Calculated properties

Formula; Case; Method; Remark; Result
HF-modified H:Si0.5Ge0.5(100)-(2×1) (1.6 added HF/nm², originally one H per dimer atom); recoil ejection of SiF2 from the surface, kick along the outward normal to the group SiF2 as a whole, which has 1 Si-Si and 1 Si-Ge bonds to the surface and whose Si lies 1.45 Å below the highest atom, 1.22 nm² cell at 0 K; r2SCAN+rVV10 on r2SCAN geometries; not checked against measurements; energy required to fully detach neutral SiF2 without re-optimisation of either fragment 3.71 eV
bare p(2×2) buckled-dimer (100) surface of silicon modified by adding 6.8 chlorine atoms per square nanometer; recoil ejection of SiCl from the surface, whole SiCl group kicked along the outward surface normal, 3 Si–Si bonds to the surface, group's Si atom 1.94 Å below the topmost atom, 1.18 nm² cell, 0 K; HSE06 on r2SCAN geometries; the same calculation in r2SCAN missed its lab check on differences between elements' cohesive energies; energy required to fully detach neutral SiCl without re-optimisation of either fragment 6.27 eV